initially bare a-HfO2 with 0.8 HF adsorbed per nm², 1.20 nm² cell by r2SCAN+rVV10 (remark: one patch of a glass that a learned potential made) → no. of broken back bonds (whole cell) 0.0
hydroxylated α-Al2O3(0001) (15.3 nm⁻² bridging OH) with 0.7 nm⁻² of the OH exchanged for Cl, 1.37 nm² cell by r2SCAN+rVV10 → no. of broken back bonds (whole cell) 0.0
fluorine-terminated MgO(111) slab with 13.1 bridging F per nm², modified by substituting 2 F for each of 3.3 O atoms per nm², 0.92 nm² cell by r2SCAN+rVV10 (remark: a rebuilt layer, which a real surface needn't reach) → no. of broken back bonds (whole cell) 3
initially clean Si(100)-p(2×2) with buckled dimers after adsorption of 1.7 HCl molecules per nm², 1.18 nm² cell by r2SCAN+rVV10 → no. of broken back bonds (whole cell) 0.0
initially unpassivated copper (110) surface with fluorine adsorbed to an areal density of 22.3 atoms/nm², 0.72 nm² cell by r2SCAN+rVV10 (remark: a rebuilt layer, which a real surface needn't reach) → no. of broken back bonds (whole cell) 24
initially bare AlN(10-10), after adsorbing 3.2 HCl per nm², 0.93 nm² cell by r2SCAN+rVV10 → no. of broken back bonds (whole cell) 0.0
Cl-covered InP(110) at a coverage of 8.2 Cl atoms/nm², starting from the clean surface, 1.47 nm² cell by r2SCAN+rVV10 (remark: a rebuilt layer, which a real surface needn't reach) → no. of broken back bonds (whole cell) 3
initially clean, siloxane-terminated α-quartz SiO2(0001) surface after adsorption of 7.0 HBr molecules per nm², 1.44 nm² cell by r2SCAN+rVV10 (remark: a rebuilt layer, which a real surface needn't reach) → no. of broken back bonds (whole cell) 22
initially unpassivated nickel (111) surface with hydrogen adsorbed to an areal density of 4.8 atoms/nm², 0.62 nm² cell by r2SCAN+rVV10 → no. of broken back bonds (whole cell) 0.0
initially bare Mo(110), after adsorbing 14.3 H per nm², 0.84 nm² cell by r2SCAN+rVV10 → no. of broken back bonds (whole cell) 0.0
initially bare (110)-oriented rutile TiO2 after replacement of 1.7 × 10¹⁴ O atoms/cm² with 2 Br per atom removed, 1.15 nm² cell by r2SCAN+rVV10 (remark: a rebuilt layer, which a real surface needn't reach; sensitive to the slab's thickness) → no. of broken back bonds (whole cell) 2
Y2O3(111) (bixbyite phase, hydroxylated, 3.1 μ-OH/nm²) + 4.1 adsorbed HF/nm², 1.94 nm² cell by r2SCAN+rVV10 → no. of broken back bonds (whole cell) 0.0
initially unpassivated aluminum (100) surface with oxygen adsorbed to an areal density of 3.1 atoms/nm², 1.27 nm² cell by r2SCAN+rVV10 (remark: a rebuilt layer, which a real surface needn't reach) → no. of broken back bonds (whole cell) 8
initially unpassivated iridium (100) surface with hydrogen adsorbed to an areal density of 0.9 atoms/nm², 1.18 nm² cell by r2SCAN+rVV10 → no. of broken back bonds (whole cell) 0.0
clean (100) surface of cubic TaN after uptake of 7.8 Cl atoms/nm², 0.77 nm² cell by r2SCAN+rVV10 (remark: r2SCAN+rVV10's magnetism here may be an artefact; the starting surface has a lower form) → no. of broken back bonds (whole cell) 0.0
fluorinated (111) facet of bixbyite-structured In2O3 carrying 3.4 bridging fluorine atoms per square nanometer, after taking up 4.5 HF per square nanometer, 1.78 nm² cell by r2SCAN+rVV10 (remark: a rebuilt layer, which a real surface needn't reach) → no. of broken back bonds (whole cell) 10
initially clean β-Si3N4(10-10) with 4.5 N/nm² replaced by Cl (3 Cl per N), 1.32 nm² cell by r2SCAN+rVV10 (remark: a rebuilt layer, which a real surface needn't reach) → no. of broken back bonds (whole cell) 17
hydroxylated rutile SnO2(110), with 4.7 terminal OH and 4.7 bridging OH per nm², after replacing 2.3 OH per nm² by Cl, 1.29 nm² cell by r2SCAN+rVV10 (remark: sensitive to the slab's thickness) → no. of broken back bonds (whole cell) 0.0
hydroxylated β-Ga2O3(010), with 5.8 terminal OH and 5.8 bridging OH per nm², after replacing 11.6 OH per nm² by F, 1.37 nm² cell by r2SCAN+rVV10 (remark: a rebuilt layer, which a real surface needn't reach) → no. of broken back bonds (whole cell) 4
monolayer MoS2, after replacing 1.4 S per nm² by Cl, 1.40 nm² cell by r2SCAN+rVV10 → no. of broken back bonds (whole cell) 0.0
initially unpassivated platinum (111) surface with hydrogen adsorbed to an areal density of 15.0 atoms/nm², 0.80 nm² cell by r2SCAN+rVV10 (remark: a rebuilt layer, which a real surface needn't reach; r2SCAN+rVV10's magnetism here may be an artefact) → no. of broken back bonds (whole cell) 12
bare buckled-dimer Ge(100), p(2×2) cell, following bromine adsorption to 9.4 × 10¹⁴ cm⁻², 1.28 nm² cell by r2SCAN+rVV10 (remark: a rebuilt layer, which a real surface needn't reach) → no. of broken back bonds (whole cell) 5
initially unpassivated ruthenium (0001) surface with nitrogen adsorbed to an areal density of 11.9 atoms/nm², 0.76 nm² cell by r2SCAN+rVV10 (remark: a rebuilt layer, which a real surface needn't reach) → no. of broken back bonds (whole cell) 6
initially unpassivated silver (100) surface with bromine adsorbed to an areal density of 18.1 atoms/nm², 1.33 nm² cell by r2SCAN+rVV10 (remark: a rebuilt layer, which a real surface needn't reach) → no. of broken back bonds (whole cell) 80
initially bare NiAl(110), after adsorbing 1.1 Br per nm², 0.92 nm² cell by r2SCAN+rVV10 → no. of broken back bonds (whole cell) 0.0
hydroxylated m-ZrO2(-111) (4.5 bridging OH nm⁻²) after exchange of 4.5 OH nm⁻² for Br, 1.33 nm² cell by r2SCAN+rVV10 → no. of broken back bonds (whole cell) 0.0
4H-SiC(0001), with one H on each top Si atom, after adsorbing 2.0 HF per nm², 0.98 nm² cell by r2SCAN+rVV10 (remark: a rebuilt layer, which a real surface needn't reach; on the hexagonally stacked one of this polytype's two terraces) → no. of broken back bonds (whole cell) 3
2×1-reconstructed Si0.5Ge0.5(100) surface, one Cl per dimer atom, after 6.5 Cl per square nanometre are replaced by F, 1.23 nm² cell by r2SCAN+rVV10 (remark: a rebuilt layer, which a real surface needn't reach; one random arrangement of the alloy) → no. of broken back bonds (whole cell) 8
restructured amorphous InGaZnO4 surface bearing OH groups following uptake of 1.7 HCl per nm², 1.16 nm² cell by r2SCAN+rVV10 (remark: a rebuilt layer, which a real surface needn't reach; one patch of a glass that a learned potential made) → no. of broken back bonds (whole cell) 4
initially bare GaN(10-10), after replacing 3.0 N per nm² by 3 Cl each, 0.99 nm² cell by r2SCAN+rVV10 (remark: a rebuilt layer, which a real surface needn't reach) → no. of broken back bonds (whole cell) 2
reconstructed hydroxylated hexagonal La2O3(0001) (OH-terminated) with 7.5 OH/nm² replaced by F, 1.20 nm² cell by r2SCAN+rVV10 → no. of broken back bonds (whole cell) 0.0
N-covered RuAl(110) at a coverage of 8.0 N atoms/nm², starting from the clean surface, 1.00 nm² cell by r2SCAN+rVV10 (remark: r2SCAN+rVV10's magnetism here may be an artefact; this coverage is unstable against its neighbours, or a lower structure was missed) → no. of broken back bonds (whole cell) 0.0